First-principles data

- V2TaZrSe6 in P-3c1: r2SCAN+rVV10 (remark: the magnetic order is undecided) net magnetic moment μ 0.05 μB per atom
- Ge2S4F in C2/c: r2SCAN+rVV10 net magnetic moment μ 0.00 μB per atom
- Ir2NiO5 in C2/m: r2SCAN+U net magnetic moment μ 0.00 μB per atom
- Mg3B20 in R3m: r²SCAN net magnetic moment μ 0.00 μB per atom
- P3N5 in Pna2_1: r²SCAN net magnetic moment μ 0.00 μB per atom
- Nb3Mo2C in P4/nmm: r²SCAN net magnetic moment μ 0.00 μB per atom
- ZrScCoO5 in Pbam: r2SCAN+U net magnetic moment μ 0.00 μB per atom
- Si2CO6 in I4_1/a: r2SCAN+rVV10 net magnetic moment μ 0.00 μB per atom